compound	space group	system	theory	remark	me* [m_e]
potassium magnesium zinc fluoride (K₂MgZnF₆)	Fm-3m	-	DFT (PBE)	-	0.53
calcium magnesium selenide (CaMg₃Se₄)	Pm-3m	-	DFT (PBEsol)	-	0.28
BaSrHf2O6	I-42m	-	DFT (PBEsol)	-	0.61
ordered SnS₀.₆Se₁.₄	Cm	-	PBE+D3(BJ)	-	0.32
tungsten disulphide	P6₃/mmc	2D sheet, 1 layer	rVV10	-	0.32
ordered Cd₀.₂Zn₀.₈S	R3m	-	DFT (PBEsol)	-	0.16
WMoSeTe₃	Pm	-	rev-vdW-DF2	-	0.52
ordered WSe₁.₅Te₀.₅	C2/m	2D sheet, 1 layer	PBE+D3(BJ)	doubtful	0.51
magnesium zinc cadmium oxide (Mg₈ZnCdO₁₀)	C2/m	-	SCAN	-	0.35
GeBi₂S₂Te₂	R3m	-	DFT (PBE)	-	0.20
Mg₂SnSiN₄	Pc	-	DFT (PBEsol)	-	0.27
hafnium zirconium selenide (HfZr₂Se₆)	R-3	2D sheet, 2 layers	DFT (PBE)	-	0.37
CdCl2	R-3m	sheet, 5 layers	DFT-LDA	-	0.35
lutetium gallium oxide (LuGaO₃)	R3c	-	DFT (PBEsol)	-	0.37
Li2AlInSe4	I-4	-	DFT (PBE)	-	0.26
K₂AlBZrO₆	R3m	-	DFT (PBE)	-	0.51
tin lead iodide (SnPb₃I₈)	P-3m1	-	PBE+D3(BJ)	-	0.32
W2S3Se	Cm	sheet, 3 layers	PBE+D3(BJ)	doubtful	0.54
MgGeBr6	R3	sheet, 2 layers	PBE+D3(BJ)	doubtful	0.80
Sn₂GeSiO₈	P-1	-	DFT (PBEsol)	-	0.24
sodium copper cobalt oxide (NaCuCo₂O₄)	P-1	-	DFT (PBEsol)	doubtful: it relaxed to a cell whose proportions differ from the given one's by over 8%	0.85
scandium gallium aluminum nitride (ScGaAl₆N₈)	F-43m	-	revPBE	-	0.53
Sn₂GeSeTe₂	P3m1	-	optB86b-vdW	-	0.40
aluminum indium gallium arsenide (Al₅In₂GaAs₈)	I-4m2	-	r²SCAN+D3(BJ)-ATM	-	0.14